orthorhombic NbO2I (Pnma) by r2SCAN+rVV10 -> formation energy -2.37 eV atom⁻¹
AgC2O2 (P21/c) by PBEsol -> formation energy -0.36 eV atom⁻¹
CsLiZrF6 (P312) by LDA (remark: doubtful: it includes the strain energy of another functional's geometry) -> formation energy -3.69 eV atom⁻¹
cubic Hf4Ta4Mn7Ru (P-43m) by PBEsol -> formation energy -0.26 eV atom⁻¹
hexagonal Ti4C2SbP (P-6m2) by PBEsol -> formation energy -0.95 eV atom⁻¹
orthorhombic HfTiNi (Pnma) by PBEsol -> formation energy -0.34 eV atom⁻¹
tetragonal PtAu3 (I4/mmm) by PET-OMAD-S (machine-learned potential) -> formation energy 0.03 eV atom⁻¹
Te2O3F2 (P-1) by rev-vdW-DF2 -> formation energy -1.57 eV atom⁻¹
ZrTiAs2 (P63mc) by r2SCAN -> formation energy -1.20 eV atom⁻¹
Nb4AgAu3In4 (Imm2) by HSE06 -> formation energy 0.03 eV atom⁻¹
monoclinic Hf2RuSi2 (C2/m) by optB88-vdW (remark: doubtful: it includes the strain energy of another functional's geometry) -> formation energy -0.78 eV atom⁻¹
trigonal CoPdCuSn (P3m1) by HSE06 (remark: doubtful: it includes the strain energy of another functional's geometry) -> formation energy 0.33 eV atom⁻¹
tetragonal Sr2NbO4 (I4/mmm) by HSE06 (remark: doubtful: it includes the strain energy of another functional's geometry) -> formation energy -2.82 eV atom⁻¹
orthorhombic Nb2VGe6 (C222) by PBEsol -> formation energy -0.38 eV atom⁻¹
SrCa5Zn4 (P4/mmm) by r2SCAN -> formation energy -0.17 eV atom⁻¹
TiNiCo6 (Fm-3m) by SCAN (remark: doubtful: it includes the strain energy of another functional's geometry) -> formation energy -0.10 eV atom⁻¹
monoclinic Al6N2P3As (Cm) by PBEsol -> formation energy -0.65 eV atom⁻¹
Ti4Al3 (P63/m) by SG4 (remark: doubtful: it includes the strain energy of another functional's geometry) -> formation energy -0.34 eV atom⁻¹
tetragonal Ba2Au5SbAs2 (P-4m2) by MS0 (remark: doubtful: it includes the strain energy of another functional's geometry) -> formation energy -0.51 eV atom⁻¹
Cu2Al2Se3Te (C2) by GAM (remark: doubtful: it includes the strain energy of another functional's geometry) -> formation energy -0.14 eV atom⁻¹
orthorhombic Sc6Ir5Pt (Cmmm) by r2SCAN+SOC -> formation energy -1.14 eV atom⁻¹
orthorhombic SrAuP (Pmmm) by PBEsol -> formation energy -0.86 eV atom⁻¹
rhombohedral SrS2O6 (R3) by r2SCAN+D3(BJ) -> formation energy -1.90 eV atom⁻¹
monoclinic Sr4Ni3PdSe8 (C2/m) by SevenNet-0 (machine-learned potential) (remark: doubtful: it relaxed to a cell whose proportions differ from the given one's by over 8%) -> formation energy -1.10 eV atom⁻¹